Simulation summary

Formula & Space group & Case & Method & Result \\
\hline
rhombohedral Au$_{5}$In & R32, no. 155 & - & HSE & density of states within about 0.2 eV of the Fermi level 0.259 states/eV per atom \\
cubic Sc$_{3}$ZrO & Pm$\bar{3}$m, no. 221 & at the lattice parameters of Y$_{3}$ZrO & HSE & density of states within about 0.2 eV of the Fermi level 1.164 states/eV per atom \\
monoclinic Zr$_{3}$TiSi$_{4}$ & Pm, no. 6 & - & r²SCAN-L & density of states within about 0.2 eV of the Fermi level 0.278 states/eV per atom \\
orthorhombic CoPdNi$_{4}$ & Cmmm, no. 65 & (001) in-plane biaxial strain of +0.75% & r²SCAN & density of states within about 0.2 eV of the Fermi level 1.051 states/eV per atom; spin polarisation near the Fermi level -71.47 %; largest spin moment on one atom 2.104 μB; energy relative to the unstrained cell 0.002 meV/atom; mean in-plane stress, positive in tension 0.003 GPa \\